First-principles data

Within PBE0-D3(BJ)//ωB97X-D3(BJ), the gas-phase dissociation IrClBr2 → IrBr2 + Cl (remark: not checked against measurements) is found to have a bond dissociation energy at 0 K of 2.64 eV.